r²SCAN+SOC predicts that W2Zr in P63/mmc has a density of states within about 0.4 eV of the Fermi energy of 0.559 states/eV per atom.
DFT (PBEsol) gives Pd5Mn2Mg in C2/m (remark: doubtful: it relaxed to a cell whose proportions differ from the given one's by over 8%) a density of states within about 0.4 eV of the Fermi energy of 0.474 states/eV per atom and a maximum site-projected spin moment of 3.714 μB.
r2SCAN meta-GGA gives In_Al (3-fold site) in Al3Ir in P63/mmc (1.85% In) (remark: doubtful: the cells may differ in a second way, such as a distortion that only some of them made, so their differences needn't come from the stated change) a density of states within about 0.4 eV of the Fermi energy of 0.171 states/eV per atom.
r2SCAN meta-GGA predicts that Fe8Sc3Mg in R3m has a density of states within about 0.4 eV of the Fermi energy of 0.759 states/eV per atom, a DOS spin polarization near E_F of -29.28 % and a maximum site-projected spin moment of 2.279 μB.
DFT-LDA gives H_i^0 in Sn2AlY in P4/mmm (32-atom cell) a density of states within about 0.4 eV of the Fermi energy of 0.419 states/eV per atom.
r2SCAN meta-GGA gives Pd substituting for Co (site 3 of 3) in Mn3Co4Pt in P-4m2 (1 in 16) (remark: doubtful: two programs disagree under PBEsol) a density of states within about 0.4 eV of the Fermi energy of 0.595 states/eV per atom, a DOS spin polarization near E_F of -66.42 % and a total magnetic moment per cell of 40.06 μB.
r²SCAN+SOC gives Ga_Zn (6-fold site) in Zn2Ta in P63/mmc (12.5% Ga) a density of states within about 0.4 eV of the Fermi energy of 0.380 states/eV per atom.
r2SCAN meta-GGA gives Zr2Hf in P-62m a density of states within about 0.4 eV of the Fermi energy of 0.962 states/eV per atom.
DFT (PBEsol) gives CrW2NbN2 in P4mm a density of states within about 0.4 eV of the Fermi energy of 0.362 states/eV per atom.
HLE17 gives Zn_Al in Al2Ni5Ge in C2/m (1 in 8) (remark: doubtful: the average over energy may be far from the value at the Fermi level itself, and can even change the other way) a density of states within about 0.4 eV of the Fermi energy of 0.492 states/eV per atom.
HSE06 hybrid DFT gives Zn substituting for Fe in FeB in Cmcm (1 in 12) (remark: doubtful: it relaxed to a cell whose proportions differ from the given one's by over 8%) a density of states within about 0.4 eV of the Fermi energy of 0.211 states/eV per atom, a DOS spin polarization near E_F of -33.44 %, a total magnetic moment per cell of 31.39 μB and a maximum site-projected spin moment of 3.072 μB.
DFT (PBEsol) gives V_Ge^0 (4-fold site) in ordered ZrGe1.5Si0.5N4 in Imm2 (28-atom cell) a density of states within about 0.4 eV of the Fermi energy of 0.290 states/eV per atom.